Computed values

NaCsGeCl$_6$ (No. 216), +1.6% equibiaxial strain in (110), other strain components zero; CHGNet 0.3.0 (machine-learned potential); energy relative to the unstrained cell: 0.648 meV/atom; mean in-plane stress, positive in tension: 0.507 GPa
AuGaSe$_2$ (No. 12); PBE; energy of formation: -0.17 eV/atom
PbCdTe2 (P3m1); r²SCAN; density: 5.839 g/cm³; mean distance to the nearest neighbour: 2.911 Å; lattice constant a: 4.631 Å; lattice constant c: 8.802 Å; mean distance from the Te site to its first shell of neighbours: 2.946 Å
InGaAlAs$_3$ (No. 156); MACE-MPA-0 (machine-learned potential); volume: 25.4 Å³/atom
PbSnSeTe (No. 123), -3% biaxial strain parallel to (001); PBE; volume: 30.1 Å³/atom
Y$_3$BiO$_4$Se$_2$ (No. 38), +1% biaxial strain parallel to (010); LDA; energy relative to the unstrained cell: 1.984 meV/atom; mean in-plane stress, positive in tension: 1.843 GPa
TiMoS$_2$Se$_2$ (No. 156); PBE+D3(BJ); density: 5.342 g/cm³; mean distance to the nearest neighbour: 2.452 Å; lattice constant a: 3.286 Å; lattice constant c: 12.16 Å; mean distance from the Ti site to its 6 nearest neighbours: 2.472 Å
GaAlSb2 (Cm); PET-OMAD-S (machine-learned potential); lowest optical phonon at the zone centre (negative if imaginary): 54.34 cm⁻¹
RbGaO2 (Fd-3m); LDA; computed band gap: 2.47 eV
Au$_2$Ni$_3$Sn$_2$ (No. 12), ε_[001] = +1.5%, uniaxial; PET-OMat-S (machine-learned potential); energy relative to the unstrained cell: 1.040 meV/atom; uniaxial stress, positive in tension: 1.232 GPa
CsNaCd$_8$Sb$_6$ (No. 47), at the lattice parameters of CsNaCd$_8$Bi$_6$; PBE; computed band gap: 0.00 eV
PtPd$_2$NiSi$_4$ (No. 6), at 3 gigapascals; PBE; density of states within about 0.2 eV of the Fermi level: 0.278 states/eV per atom
ScInN2 (R-3m); PBEsol; bulk modulus: 196 GPa
TaNbP$_2$ (No. 44), -1.6% biaxial strain parallel to (001); PBE (remark: without LO-TO splitting); top optical phonon: 396 cm-1
TaWS$_4$ (No. 187), +0.5% biaxial strain parallel to (0001); PBE; density of states within about 0.2 eV of the Fermi level: 0.387 states/eV per atom
GeSc$_2$Se$_4$, isolated sheet, under an in-plane biaxial strain of -1.5%; rev-vdW-DF2 (remark: doubtful); electron affinity: 5.20 eV